formula; symmetry; system; method; remark; result
TaFe4Si; Cmc21; -; r2SCAN meta-GGA; -; heat of formation -0.24 eV/atom
AlSiSe; #166; -; r2SCAN+rVV10; -; magnetic moment 0.00 μ_B/atom
NbCrGe; #129; double counting: fixed, bands: pbesol, kelvin: 600; PBEsol+DMFT at 600 K with a fixed double counting; -; magnetic-ion share of the DMFT DOS at the gap edge where that share is smaller (0 if gapless or if a wide band sets the gap) 0.00 %
ScIBr; R3m; -; r2SCAN+rVV10; -; volume per atom 29.4 Å³ per atom
Be2GeON2; #5; -; r2SCAN meta-GGA; -; magnetic moment 0.00 μ_B/atom
CuZnV2O6; #2; -; r2SCAN+U; the magnetic order is undecided; magnetic moment 0.00 μ_B/atom
CdInSbTe; R3m; -; r2SCAN+rVV10; -; "modulus of elasticity in shear 18 GPa; Young's modulus E 47 GPa"
Ag4P3; #2; -; r2SCAN+rVV10; -; heat of formation 0.02 eV/atom
Zr2VAl3; #194; -; r2SCAN meta-GGA; -; volume per atom 17.9 Å³ per atom
ZnAlSbSe; R3m; -; r2SCAN+rVV10; -; volume per atom 25.9 Å³ per atom
Mo5O14Cl2; #8; -; r2SCAN+rVV10; -; "modulus of elasticity in shear 32 GPa; Young's modulus E 76 GPa"
Ba2SnMo2N4; #63; -; r2SCAN meta-GGA; -; "mass density 5.21 g cm⁻³; decomposition energy ΔEd (compound minus competing phases) 156 meV atom⁻¹; crystal binding energy relative to isolated atoms 4.86 eV/atom; density of states at the Fermi level 0.37 per eV per atom"
Mn7SiO16 (661) surface; #65; -; r2SCAN+U; -; surface formation energy 1.87 J m⁻²
Mn2Fe5GaN8 (103) surface; #139; -; r2SCAN meta-GGA; -; surface formation energy 1.61 J m⁻²
Sc2RhO5; #15; -; r2SCAN meta-GGA; -; "mass density 5.07 g cm⁻³; decomposition energy ΔEd (compound minus competing phases) 96 meV atom⁻¹; crystal binding energy relative to isolated atoms 6.14 eV/atom; density of states at the Fermi level 0.10 per eV per atom"
LaCoPt4; #191; -; GGA-PBEsol; -; calculated electronic band gap 0.00 eV
Ir6Ge; #12; -; r2SCAN meta-GGA; -; volume per atom 14.8 Å³ per atom
NbMo2N3; Pmn21; -; r2SCAN meta-GGA; -; "mass density 8.75 g cm⁻³; decomposition energy ΔEd (compound minus competing phases) 41 meV atom⁻¹; crystal binding energy relative to isolated atoms 6.11 eV/atom; density of states at the Fermi level 0.24 per eV per atom"
NbRuSn; #216; -; r2SCAN meta-GGA; -; calculated electronic band gap 0.00 eV
PtHfIrO6; P21/c; -; r2SCAN+rVV10; -; "mass density 11.23 g cm⁻³; decomposition energy ΔEd (compound minus competing phases) 42 meV atom⁻¹; crystal binding energy relative to isolated atoms 5.97 eV/atom; density of states at the Fermi level 0.21 per eV per atom"
CuAl3O6; #33; -; r2SCAN meta-GGA; -; calculated electronic band gap 1.03 eV
NbCuAu3As3; #12; -; r2SCAN+rVV10; -; magnetic moment 0.00 μ_B/atom
InTiF4; #14; -; r2SCAN+U; -; volume per atom 16.9 Å³ per atom
Hf2Ni9Ge; #123; -; GGA-PBEsol; -; "mass density 11.10 g cm⁻³; decomposition energy ΔEd (compound minus competing phases) 16 meV atom⁻¹; density of states at the Fermi level 0.15 per eV per atom"